{"compound": "isolated Au adatom on F-passivated Si(111) with one F per top-layer Si atom", "method": "r²SCAN+rVV10", "remark": "the adatom is metastable, as it's lower once it enters or rearranges the surface; may depend on the cell and k-mesh; an idealized termination", "nearest-neighbor Si distance at the lowest-energy site [Å]": 2.45, "perpendicular height over the clean surface's highest atom, in the most favorable site [Å]": -1.09, "magnitude of the adatom's Hirshfeld magnetic moment (spin only) at the lowest-energy site [Bohr magnetons]": 0.14}